Simulation summary

Task: estimate the ωB97X-D3(BJ) result for the gas-phase reaction Hf(N(CH3)2)3Cp + Si(OH)(NH2)3 → Hf(OSi(NH2)3)(N(CH3)2)3 + CpH (second reactant: a molecular model of a silanol on nitride; surface modeled: silicon nitride) (remark: another of the model's groups binds in the highest saddle, which may lie too low).
Answer: entropy of activation at 298 K and 1 bar (singlet pathway, from separated reactants) -221.6 J/(mol K) and ZPE correction to the singlet barrier height measured from the isolated reactants -7.6 kJ mol⁻¹

Task: estimate the ωB97X-D3(BJ) result for the gas-phase oxidative addition Rh(acac)(CO) + N2H4 → Rh(acac)(NH2)2(CO) (acac: acetylacetonate) (remark: spin-contaminated).
Answer: entropy of activation at 298 K and 1 bar (singlet pathway, from separated reactants) -168.6 J/(mol K) and ZPE correction to the singlet barrier height measured from the isolated reactants -5.3 kJ mol⁻¹

Task: estimate the ωB97X-D3(BJ) result for the gas-phase reaction SiCl3(CH2CH2CH3) + cyclo[NHSiH2NHSiH2] → SiCl2(CH2CH2CH3)(cyclo[NSiH2NHSiH2]) + HCl (second reactant: a molecular model of a silazane ring of two Si; surface modeled: silicon nitride) (remark: a structure keeps a stray imaginary mode).
Answer: entropy of activation at 298 K and 1 bar (singlet pathway, from separated reactants) -193.6 J/(mol K) and ZPE correction to the singlet barrier height measured from the isolated reactants 5.5 kJ mol⁻¹

Q: What does ωB97X-D3(BJ) give for the protonolysis reaction HfCl4(g) + CH3OH(g) → Hf(CH3O)Cl3(g) + HCl(g)?
A: The entropy of activation at 298 K and 1 bar (singlet pathway, from separated reactants) is -150.2 J/(mol K) and the ZPE correction to the singlet barrier height measured from the isolated reactants is -8.7 kJ mol⁻¹.

Task: estimate the ωB97X-D3(BJ) result for the gas-phase oxidative-addition pathway from Ir(CH2CHCH2)(CO)2 + Si2H6 to Ir(CH2CHCH2)(SiH3)2(CO)2.
Answer: entropy of activation at 298 K and 1 bar (singlet pathway, from separated reactants) -173.6 J/(mol K) and ZPE correction to the singlet barrier height measured from the isolated reactants 6.3 kJ mol⁻¹

Q: What does ωB97X-D3(BJ) give for MoOCl3 + CO → MoCl3 + CO2 (O transfer, gas phase)?
A: The activation entropy at 298 K and 1 bar (from separated reactants, quartet path) is -147.3 J/(mol K) and the zero-point contribution to the activation enthalpy (from separated reactants, quartet path) is 2.3 kJ/mol.

Task: estimate the ωB97X-D3(BJ) result for the gas-phase reaction between BBr3 and CH3 yielding BBr2 and CH3Br by abstraction.
Answer: doublet TS entropy relative to isolated reactants (T = 298 K, p = 1 bar) -128.0 J/(mol K) and zero-point energy of the doublet transition state relative to the separated reactants 15.2 kJ mol⁻¹

Task: estimate the ωB97X-D3(BJ) result for the gas-phase protolysis MoO2Br2 + CH3OH → MoO2(CH3O)Br + HBr.
Answer: entropy of activation at 298 K and 1 bar (singlet pathway, from separated reactants) -157.8 J/(mol K) and ZPE correction to the singlet barrier height measured from the isolated reactants -10.7 kJ mol⁻¹

Q: What does ωB97X-D3(BJ) give for the gas-phase abstraction Ru(Me-amd)2(CO)2 + H → Ru(CH3NC(CH2)NCH3)(Me-amd)(CO)2 + H2 (Me-amd: N,N'-dimethylacetamidinate)?
A: The doublet TS entropy relative to isolated reactants (T = 298 K, p = 1 bar) is -102.9 J/(mol K) and the zero-point energy of the doublet transition state relative to the separated reactants is -6.3 kJ mol⁻¹.

Q: What does ωB97X-D3(BJ) give for the gas-phase addition WOCl4 + SiH2Cl2 → W(SiH2ClO)Cl5?
A: The entropy of activation at 298 K and 1 bar (singlet pathway, from separated reactants) is -179.0 J/(mol K) and the ZPE correction to the singlet barrier height measured from the isolated reactants is 3.6 kJ mol⁻¹.

Task: estimate the ωB97X-D3(BJ) result for the gas-phase oxidative addition Ir(EtCp) + H2O → IrH(EtCp)(OH).
Answer: entropy of activation at 298 K and 1 bar (singlet pathway, from separated reactants) -167.1 J/(mol K) and ZPE correction to the singlet barrier height measured from the isolated reactants -1.4 kJ mol⁻¹

Q: What does ωB97X-D3(BJ) give for the reaction SiH(CH3)3(g) + Si2H6(g) → CH3SiH(CH3)SiH3(g) + SiH3CH3(g)?
A: The entropy of activation at 298 K and 1 bar (singlet pathway, from separated reactants) is -178.2 J/(mol K) and the ZPE correction to the singlet barrier height measured from the isolated reactants is 9.7 kJ mol⁻¹.

Task: estimate the ωB97X-D3(BJ) result for the protonolysis reaction TiCl4(g) + HI(g) → TiCl3I(g) + HCl(g).
Answer: entropy of activation at 298 K and 1 bar (singlet pathway, from separated reactants) -124.8 J/(mol K) and ZPE correction to the singlet barrier height measured from the isolated reactants -3.1 kJ mol⁻¹

Task: estimate the ωB97X-D3(BJ) result for the gas-phase reaction MoO2Br2 + Si(OOH)(OSiH3)3 → MoO2(OOSi(OSiH3)3)Br + HBr (second reactant: a molecular model of a hydroperoxide; surface modeled: silica) (remark: another of the model's groups binds in the highest saddle, which may lie too low).
Answer: entropy of activation at 298 K and 1 bar (singlet pathway, from separated reactants) -202.3 J/(mol K) and ZPE correction to the singlet barrier height measured from the isolated reactants -11.2 kJ mol⁻¹

Q: What does ωB97X-D3(BJ) give for the gas-phase protolysis IrCp(CO)2 + HCOOH → Ir(HCOO)(CO)2 + CpH?
A: The entropy of activation at 298 K and 1 bar (singlet pathway, from separated reactants) is -173.7 J/(mol K) and the ZPE correction to the singlet barrier height measured from the isolated reactants is -11.5 kJ mol⁻¹.

Q: What does ωB97X-D3(BJ) give for the protonolysis reaction MoOCl4(g) + HI(g) → MoOCl3I(g) + HCl(g)?
A: The entropy of activation at 298 K and 1 bar (singlet pathway, from separated reactants) is -143.3 J/(mol K) and the ZPE correction to the singlet barrier height measured from the isolated reactants is 0.2 kJ mol⁻¹.

Q: What does ωB97X-D3(BJ) give for the gas-phase oxidative addition MoCp2 + SiH2Cl2 → MoH(SiHCl2)Cp2?
A: The triplet-path activation entropy from the free reactants (298 K, 1 bar) is -187.0 J/(mol K) and the change in zero-point energy on going from the free reactants to the triplet transition state is 5.1 kJ mol⁻¹.

Task: estimate the ωB97X-D3(BJ) result for the gas-phase reaction SiCl(CH3)3 + Si(OH)(CH3)(OSiH3)2 → Si(CH3)(OSiH3)2(OSi(CH3)3) + HCl (second reactant: a molecular model of a silanol beside a methyl; surface modeled: a low-k organosilicate).
Answer: entropy of activation at 298 K and 1 bar (singlet pathway, from separated reactants) -207.5 J/(mol K) and ZPE correction to the singlet barrier height measured from the isolated reactants 6.8 kJ mol⁻¹

Q: What does ωB97X-D3(BJ) give for the gas-phase protolysis SiHCl3 + (CH3)2NNH2 → SiHCl2NHN(CH3)2 + HCl?
A: The entropy of activation at 298 K and 1 bar (singlet pathway, from separated reactants) is -179.7 J/(mol K) and the ZPE correction to the singlet barrier height measured from the isolated reactants is 1.1 kJ mol⁻¹.

Task: estimate the ωB97X-D3(BJ) result for the gas-phase reaction HfCp2Cl2 + SiF(OH)(OSiH3)2 → Hf(OSiF(OSiH3)2)CpCl2 + CpH (second reactant: a molecular model of a silanol beside a fluoride; surface modeled: silica).
Answer: entropy of activation at 298 K and 1 bar (singlet pathway, from separated reactants) -233.5 J/(mol K) and ZPE correction to the singlet barrier height measured from the isolated reactants -9.0 kJ mol⁻¹

Q: What does ωB97X-D3(BJ) give for the protonolysis reaction SiCl(CH3)3(g) + CH3OH(g) → SiCl(CH3)2(OCH3)(g) + CH4(g)?
A: The entropy of activation at 298 K and 1 bar (singlet pathway, from separated reactants) is -159.0 J/(mol K) and the ZPE correction to the singlet barrier height measured from the isolated reactants is -3.3 kJ mol⁻¹.

Q: What does ωB97X-D3(BJ) give for the gas-phase insertion of Rh(acac) into NH3 to form RhH(acac)(NH2) (acac: acetylacetonate) (remark: a ground state's spin is unsure)?
A: The triplet-path activation entropy from the free reactants (298 K, 1 bar) is -139.1 J/(mol K) and the change in zero-point energy on going from the free reactants to the triplet transition state is -6.2 kJ mol⁻¹.

Task: estimate the ωB97X-D3(BJ) result for the gas-phase oxidative addition CoCp(CO) + CH3CH2I → Co(C2H5)CpI(CO) (remark: spin-contaminated).
Answer: entropy of activation at 298 K and 1 bar (singlet pathway, from separated reactants) -187.0 J/(mol K) and ZPE correction to the singlet barrier height measured from the isolated reactants -0.7 kJ mol⁻¹

Q: What does ωB97X-D3(BJ) give for the gas-phase reaction CoCp(CO) + B(OH)(OSiH3)2 → CoH(OB(OSiH3)2)Cp(CO) (second reactant: a molecular model of boron's hydroxyl; surface modeled: silica)?
A: The triplet-path activation entropy from the free reactants (298 K, 1 bar) is -172.1 J/(mol K) and the change in zero-point energy on going from the free reactants to the triplet transition state is -13.5 kJ mol⁻¹.